Calculated properties

r²SCAN+SOC gives La$_4$Cu$_8$Ge$_2$SbP$_5$ [Fmm2, orthorhombic] (remark: doubtful: it includes the strain energy of another functional's geometry) an energy of mixing ΔE$_{mix}$ (reference states: La$_2$Cu$_4$GeSb$_3$ and La$_2$Cu$_4$GeP$_3$, both in space group P$\bar{4}$m2) of 4.114 meV per atom.

HSE06 gives a (100) slab of Ti$_6$RuFe (~11 Å slab cut parallel to the {110} planes of the tetragonal parent structure) a calculated band gap of 0.00 eV.